DFT results

formula & symmetry & system & method & result & lab value \\
\hline
beta-Ti3Au (210) & No. 223 & - & r2SCAN & surface energy 2.12 J/m2 & - \\
AgCuZnSiTe4 (102) & No. 82 & - & r2SCAN & surface energy 0.39 J/m2 & - \\
TlBi3Si6O18 & No. 143 & spin-unpolarized & r²SCANh & energy of formation -2.36 eV/atom & - \\
KSnSb (potassium tin antimonide) & No. 186 & - & r²SCAN+rVV10 & energy of formation -0.43 eV/atom & - \\
Ta3Fe8Ga intermetallic & No. 156 & - & r2SCAN & volume 13.2 Å³/atom & - \\
C2N2 & No. 61 & - & a fit to the RPA's screening (on r²SCAN's bands) & inverse range of the screening 1.30 Å⁻¹ & - \\
Sc6Al2O (scandium aluminum oxide) & No. 164 & - & r2SCAN & surface energy of the lowest termination of the easiest face 1.30 J/m²; work function of the lowest termination of the easiest face 3.46 eV & - \\
α-Ti3SiC2 & - & - & r2SCAN & density 4.51 g/cm³; energy above competing phases -10 meV/atom; cohesive energy 6.58 eV/atom; states at Fermi level 0.36 per eV per atom & density = 4.53 g/cm³ (theoretical (X-ray) density) \\
CsZnInSe3 (cesium zinc indium selenide) & No. 63 & (150) surface plane & r²SCAN+rVV10 & surface energy 0.36 J/m2 & - \\
Pt3Ge (platinum germanide) & No. 140 & - & PBEsol & energy of formation -0.34 eV/atom & - \\
Y3CrC3 (yttrium chromium carbide) & No. 63 & (010) surface plane & r²SCAN+rVV10 & work function 2.55 eV & - \\
Cu2GaAlTe4 (copper gallium aluminum telluride) & No. 82 & - & r²SCAN+rVV10 & elongation of the equilibrium shape 1.17; flatness of the equilibrium shape 1; share of the equilibrium shape on its main form of face 43 %; mean surface energy of the equilibrium shape 0.541 J/m²; formation energy of a 5 nm particle -0.240 eV per atom; sphericity of the equilibrium shape 0.93 & - \\